Calculated properties

According to RPBE + harmonic transition-state theory on rescaled rev-vdW-DF2 geometries and vibrations, near-surface C out-diffusion in Ir(111) (C_sub → C_ads at 1.7 atoms nm⁻², minimum-energy sites, subsurface site taken within the first 2.15 Å) has a log10 of the rate constant in s⁻¹ (200 °C) of 9.5, a log10 of the rate constant in s⁻¹ (300 °C) of 10.1 and a log10 of the rate constant in s⁻¹ (400 °C) of 10.6.

According to DD-PBE0, Cl interstitial in amorphous Ga-Zn-O (Ga:Zn = 1:5) (averaged over sites, E_F = CBM, ½Cl2 reference) (remark: a learned potential made the glass; not checked against measurements) has a formation energy (charge -1) of -1.88 eV.

At the rev-vdW-DF2 level, Ru(EtCp)(dmpd) adsorbed on Ru(0001) precovered with 0.6 dmpd per nm² (1.59 nm² cell, dmpd: 2,4-dimethylpentadienyl) (remark: this method missed its lab check on clean surfaces) shows an adsorption energy (negative if bound) of -1.23 eV.

According to ωB97M-V//r2SCAN+rVV10, the reaction O-Zr(C5H5)(NMe2)2* + H → O-Zr(C5H5)(NMe2)* + HNMe2 (ligand's removal by a hydrogen atom; following O-H* + ZrCp(NMe2)3 → O-Zr(C5H5)(NMe2)2* + HNMe2; the grafted Zr is bonded to one O of the surface) on hydroxylated α-cristobalite SiO2(101) with 4.9 single silanols per nm² (surface cell area 1.63 nm²) (remark: not checked against measurements; other bonds change too) has a reaction energy (from the separated reactants to the separated products) of -0.91 eV, a reaction energy (from the separated reactants to the adsorbed products, before desorption) of -2.16 eV and a desorption energy of the gaseous product of 1.25 eV.

According to rev-vdW-DF2, *Mo(C2H5)I3 → *Mo(C2H4)I3 + *H over Mo(110) (remark: this method missed its lab check) has an activation barrier from the adsorbed reactant of 0.67 eV.

At the RPBE ΔSCF on r2SCAN+rVV10 geometries level, a C atom (bonded to 3 H and C) of intact adsorbed EtCOOH on clean TiN(100) surface (surface coverage 0.86 nm⁻²) (remark: not checked against measurements; at best metastable, as a reacted form is lower; the hole is probably overscreened in this small cell; a charge-transfer final state, so the main line may lie higher) shows a core-level C 1s binding-energy shift (relative to C bonded to 3 H and C in gaseous EtCOOH, after adding the adsorbate-free surface's work function) of -1.67 eV.

According to HSE06 on r2SCAN geometries, an O atom (bonded to 1 In, 1 Ga and 2 Zn; 2.97 Å from the defect) at an O vacancy holding two H (charge +2; as one H on metal and a hydroxyl; the missing O was bonded to 2 In and 2 Zn; nearest metals Zn at 1.9 Å, In at 2.2 Å, In at 2.2 Å, Zn at 2.6 Å and Zn at 3.5 Å) in amorphous phase of In-Ga-Zn-O with 2:1:1 cation stoichiometry (remark: such values missed their lab check; a learned potential made the glass) has a quadrupole coupling C_Q of ¹⁷O of 0.74 MHz.

At the HSE06-D3(BJ)//r2SCAN+rVV10 level, tricarbonyl(1,3-cyclohexadiene)ruthenium adsorbed on a-Al2O3 with a surface OH coverage of 7.2 per nm² (1.11 nm² surface unit cell) (remark: not checked against measurements; one patch of a glass that a learned potential made; the slab has a lower form) shows a molecular adsorption energy (negative if bound) of -0.99 eV.

At the ωB97M-V without VV10//ωB97X-D3(BJ) level, gaseous In(OEt)3 (name: triethoxoindium) shows a dipole moment of 0.14 D.

According to r2SCAN+rVV10, a bilayer of WSSe (S-W-Se from the bottom) in AbA CaC stacking (sites lettered from the bottom, anions in capitals) (remark: not checked against measurements) has a valence band maximum relative to the vacuum above (at Γ) of -4.501 eV, a share of the valence band maximum on layer 1 from the bottom of 84 %, a share of the valence band maximum on layer 2 from the bottom of 16 %, a conduction band minimum relative to the vacuum above (at K) of -3.465 eV, a share of the conduction band minimum on layer 1 from the bottom of 0.00 % and a share of the conduction band minimum on layer 2 from the bottom of 100 %.

At the HSE06 on r2SCAN geometries level, an O atom (neighbours Ga at 1.93 Å (which has 4 O), Zn at 1.93 Å (4 O), In at 2.10 Å (5 O), Zn at 2.34 Å (5 O); H at 2.04 Å; 1.78 Å from the defect) at an O vacancy holding one H (charge -1; as H on metal; the missing O was bonded to 1 In, 1 Ga and 2 Zn; nearest metals Ga at 1.2 Å, Ga at 1.7 Å, Ga at 2.8 Å, Zn at 3.0 Å and In at 3.3 Å) in a-InGaZnO4 (cooling rate 3 K/ps) (remark: such values missed their lab check; a learned potential made the glass; it may ionize in a larger cell; metals trap two of the electrons, and in HSE06 such forms are almost never as stable as charge +1) shows a quadrupole coupling C_Q of ¹⁷O of 4.17 MHz and a field-gradient asymmetry η of 0.67.

According to rev-vdW-DF2//r2SCAN+rVV10, the reaction N-H* + PCl3 → N-PCl2* + HCl on amorphous Si2N2O slab bearing NH2 (1.7 nm⁻²), OH (3.4 nm⁻²) and NH (3.4 nm⁻²) (1.18 nm² surface unit cell) (remark: not checked against measurements; its edge-sharing tetrahedra may be unusually reactive; one patch of a glass that a learned potential made; the adsorbed by-product has given its proton to another atom; the slab has a lower form) has a reaction energy (from the separated reactants to the adsorbed products) of -0.87 eV and a desorption energy of the gaseous product of 0.72 eV.

According to B2GP-PLYP-D3(BJ)//ωB97X-D3(BJ), gaseous MoO2(OH)2 (name: dihydroxodioxomolybdenum) (remark: not checked against measurements) has an adiabatic ionization energy of 11.07 eV, a vertical electron affinity of -0.12 eV, an adiabatic electron affinity of 1.26 eV and an anion vertical detachment energy of 2.15 eV.

At the DFT (r2SCAN) level, wurtzite AlN with Mg on 16.7% of the cation sites and Ta on 8.33% of the cation sites (stress-free, one quasi-random Al36Mg8Ta4N48 cell) (remark: the same calculation in r2SCAN+rVV10 missed its lab check) shows an electromechanical coupling kt² of 10.4 %.

At the ωB97M-V//PBE0-D3(BJ) level, the gas-phase reaction In(guan)3 → In(guan)2 + guan (guan: N,N'-diisopropyl-2-dimethylamidoguanidinato) (remark: not checked against measurements) shows a bond dissociation enthalpy at 298 K of 345.7 kJ/mol, a Gibbs energy of reaction at 298 K and 1 bar of 269 kJ/mol, a Gibbs energy of reaction at 500 K and 1 bar of 215 kJ/mol and a Gibbs energy of reaction at 700 K and 1 bar of 163 kJ/mol.

According to transition-state theory on ωB97M(2)//PBE0-D3(BJ), the gas-phase reaction Ti(OMe)3(OiPr) → TiH(OMe)3 + Me2CO (remark: not checked against measurements; the saddle lies below the separated products) has a log10 of the high-pressure rate constant in s⁻¹ (200 °C) of -8.4, a log10 of the high-pressure rate constant in s⁻¹ (300 °C) of -4.6 and a log10 of the high-pressure rate constant in s⁻¹ (400 °C) of -1.9.

At the r2SCAN+rVV10 level, (0001)-oriented AlN with NH2 (θ = 0.75) and NH3 (θ = 0.25) on separate top Al atoms, after Br-for-NH2 substitution at an areal density of 6.0 × 10¹⁴ cm⁻² (surface unit cell of 1.00 nm²) (remark: a rebuilt layer, which a real surface needn't reach; the polar slab has an unscreened field) shows a mean Bader charge before the modification (lifted surface Al bonded to 1 Br of the added atoms) of 2.50 e and a mean Bader charge after the modification (lifted surface Al bonded to 1 Br of the added atoms) of 2.49 e.

According to r2SCAN-D4//ωB97X-D3(BJ), the TiFCl + Cl⁻ channel of DEA to gaseous TiFCl2 (remark: not checked against measurements) has a thermochemical threshold energy at 0 K of 1.27 eV.

According to scalar-relativistic r2SCAN, an isolated pair of neutral Tc and Bi atoms (lowest electronic state found, relative to the separate atoms) (remark: not checked against measurements) has an interaction energy (0.4 Å apart) of 8058.5 eV, an interaction energy (0.45 Å apart) of 5634.8 eV, an interaction energy (0.5 Å apart) of 4057.4 eV, an interaction energy (0.6 Å apart) of 2259.9 eV, an interaction energy (0.7 Å apart) of 1314.3 eV and an interaction energy (0.8 Å apart) of 780.6 eV.

At the hybrid DFT (HSE06) level, Sb on Hf's site in HfZrO4 (space group Pc) (polar orthorhombic phase, Hf and Zr in alternate (001) planes, charge -2, spin 1/2, about C1 symmetry, nucleus: Zr with 7 O at 2.13 to 2.35 Å, with the most spin) (remark: hardly checked against measurements for such a metal; this charge is never the stable one; a lower, rearranged state exists; the orbital term is left out, and may be large; the isotropic part lacks core polarization) shows an axial ⁹¹Zr hyperfine coupling b (A∥ = a + 2b) of -8.63 MHz.

According to RPBE//rev-vdW-DF2, Nb(cyclo[CCHCHCHCH]) adsorbed on Si-terminated NbSi2(10-12) (remark: the same calculation in rev-vdW-DF2 missed its lab check) has a formation energy (against Nb(s), CH4(g) and H2(g)) of 5.05 eV.

At the DFT (r2SCAN) level, tetragonal HfO2 in P42/nmc with La at 3.12% and Gd at 3.12% of the cation sites and O vacancies at 1.56% of the O sites for charge neutrality (relaxed lattice parameters and positions (zero stress), one Hf30LaGdO63 SQS, no configurational averaging) (remark: not checked against measurements; the tetragonal cell is distorted, and is tetragonal only on average) shows a shortest edge of the pseudocubic cell of 5.104 Å, a middle edge of the pseudocubic cell of 5.107 Å and a longest edge of the pseudocubic cell of 5.195 Å.

According to PBE0-D3(BJ)//ωB97X-D3(BJ), the gas-phase dissociation LaCl2Br → LaClBr + Cl (remark: not checked against measurements) has a bond dissociation energy at 0 K of 5.25 eV.

According to harmonic transition-state theory on RPBE//rev-vdW-DF2, AlBr_ads + H_ads → Al_ads + HBr_ads on aluminum-terminated Al3Ta(110) (remark: only an estimate, as no saddle converged) has a log10 of the backward rate constant in s⁻¹ (300 °C, per site at unit coverages) of 11.9.

According to rev-vdW-DF2, SiBr3 adsorbed on Si-terminated ZrSi2(021) (axes c < a < b) has a net Bader charge on the adsorbate of -0.46 e, a work function change on adsorption (one adsorbate per 0.92 nm²) of -0.09 eV and a highest harmonic wavenumber of the adsorbate of 419 cm-1.

According to rev-vdW-DF2, CH2CH on Rh(111) (remark: this method missed its lab check) has a formation energy (against CH4(g) and H2(g)) of 1.54 eV.

According to r2SCAN+rVV10, the etch step (*Ge)2(*SiCl)SiCl + HCl(g) → (*Ge)(*SiCl)SiCl2 + *GeH (HCl breaking the Si-Ge back bond; Ge in place of two of the site's Si neighbours) on Cl-terminated Si(100)-(2×1) (one Cl per dimer atom) (1.18 nm² supercell) (remark: its k-points omit Γ, so the gap may be too wide) has a highest occupied level of the slab (before the step, relative to vacuum) of -6.16 eV and a lowest unoccupied level of the slab (before the step, relative to vacuum) of -4.65 eV.

According to r2SCAN+rVV10, the reaction O(surface) + H2S(g) → S(surface) + H2O(g) on rearranged form of bare β-Ga2O3(010), after replacing 10.2 O per nm² by S (surface unit cell of 1.37 nm²) (remark: not checked against measurements; a rebuilt layer, which a real surface needn't reach) has a mean reaction energy (from zero up to this coverage) of -0.55 eV and a mean reaction energy (from 7.3 per nm² up to this coverage) of 0.06 eV.

According to PBEsol on HSE06 geometries, Ti-site Cu in rutile TiO2 (charge +2, spin 5/2, about C1 symmetry, nucleus: Cu with 6 O at 1.95 to 1.97 Å, part of the defect and with the most spin) (remark: transition-metal guests' couplings missed their lab check; a lower, rearranged state exists; not a gapped ground state in this method; the orbital term is left out, and may be large) has an axial ⁶³Cu hyperfine coupling b (A∥ = a + 2b) of -6.38 MHz.

At the hybrid DFT (HSE06) level, interstitial Fe in 4H-SiC (space group P63mc) (4H polytype, charge -1, spin 1/2, about C1 symmetry, nucleus: C with 4 Si at 1.78 to 1.94 Å and 1 Fe at 2.02 Å, 2.02 Å from the atom with the most spin) shows an isotropic ¹³C hyperfine coupling a of -8.75 MHz, an axial ¹³C hyperfine coupling b (A∥ = a + 2b) of 1.85 MHz, a net spin on the atom (in its Voronoi cell) of -0.010 electrons, a net s spin on the atom (in its PAW sphere) of -0.001 electrons and a net p spin on the atom (in its PAW sphere) of -0.003 electrons.

At the LAK ΔSCF on r2SCAN geometries level, an O atom (bonded to 3 Al at 1.77 to 1.87 Å; 4.7 Å into the amorphous Al2O3 from the electrode's outer plane) in a stack of Mo(110)–amorphous Al2O3–Mo(110) junction with O added at an areal density of 6.2 nm⁻² (remark: atoms' shifts narrowly missed their lab check; one small model of the interface; the stack has a lower, rebuilt form; the oxide's binding energies are probably too high) shows a core-level O 1s binding energy (from the Fermi level, calibrated to one measured line) of 532.07 eV.

At the r2SCAN+rVV10 level, a rearranged, initially bare monoclinic HfO2(001) surface in which 0.9 O atoms per nm² have each been replaced by 2 F (surface unit cell of 1.05 nm²) (remark: a rebuilt layer, which a real surface needn't reach; from a provisional projection) shows a mean ICOHP of the intact back bonds to O before the modification (surface Hf bonded to 1 F of the added atoms) of -4.98 eV and a mean ICOHP of the intact back bonds to O after the modification (surface Hf bonded to 1 F of the added atoms) of -5.00 eV.